First-principles data

When a nitrogen dopant on an oxygen site (N_{O}) in ZnInGaO₄ (#160) (ordered crystal model, O site in a 3 Ga/1 Zn coordination shell, defect charge q = -1, N_def = 1×10^20 cm^-3, phonon-electron scattering omitted) is calculated with HSE06 (partly with r²SCAN force constants) + T-matrix and Boltzmann transport (remark: the same calculation in r2SCAN missed its lab check on dopants that give free carriers; the defect's scattering is probably a little low; the real, disordered material conducts heat much less well), the lattice thermal conductivity at 300 K (along c) is 17.0 W/(m K).